Calculations on cesium orthovanadate (Pmmn) with PBE yield a crystallographic density Dx of 4.37 g/cm^3, an energy relative to competing phases of -114 meV atom⁻¹ and an atomization energy per atom of 4.65 eV atom⁻¹.
Calculations on Cs2MnMoF6 (P2/c) with r²SCAN+U yield a net magnetic moment μ of 0.00 μB/atom.